First-principles data

At the r2SCAN meta-GGA level, an O atom (bonded to 3 Ga; 3.56 Å from the defect) at an O vacancy holding one H (charge -1; as H on metal; the missing O was bonded to 2 Ga and 1 Zn; nearest metals Zn at 1.7 Å, Ga at 1.7 Å, Ga at 2.1 Å, Zn at 3.4 Å and Ga at 3.5 Å) in a-GaZnO (Ga:Zn = 1:1) (remark: such values missed their lab check; a learned potential made the glass; metals trap two of the electrons) shows a nuclear quadrupole coupling constant C_Q of ¹⁷O of 4.54 MHz and an asymmetry ηQ of the quadrupole coupling tensor of 0.29.
At the HSE06 on r2SCAN geometries level, an O atom (bonded to 3 In and 1 Zn at 2.05 to 2.33 Å) in a-InZnO (In:Zn = 5:1) (quenched structure 7, no defects) (remark: such values missed their lab check; a learned potential made the glass) shows a nuclear quadrupole coupling constant C_Q of ¹⁷O of 1.85 MHz.
According to LAK on r2SCAN geometries, an O atom (bonded to 1 Ga and 3 Zn; 2.92 Å from the defect) at an O vacancy (charge +2; the missing O was bonded to 2 Ga and 1 Zn; nearest metals Zn at 2.1 Å, Ga at 2.4 Å, Zn at 2.9 Å, Ga at 2.9 Å and In at 3.1 Å) in InGaZnO4 in the amorphous phase (remark: such values missed their lab check; a learned potential made the glass) has a nuclear quadrupole coupling constant C_Q of ¹⁷O of -1.45 MHz.
At the r2SCAN meta-GGA level, an O atom (bonded to 2 In and 1 Ga; 2.83 Å from the defect) at an O vacancy holding one H (charge -1; as H on metal; the missing O was bonded to 1 In and 2 Ga; nearest metals Ga at 1.7 Å, In at 2.0 Å, Ga at 3.0 Å, Ga at 3.5 Å and Ga at 3.5 Å) in amorphous In-Ga oxide (In:Ga = 1:1) (remark: such values missed their lab check; a learned potential made the glass; it may ionize in a larger cell; metals trap two of the electrons, and in HSE06 such forms are almost never as stable as charge +1; includes a lasting rearrangement of the glass) shows a nuclear quadrupole coupling constant C_Q of ¹⁷O of 5.82 MHz and an asymmetry ηQ of the quadrupole coupling tensor of 0.32.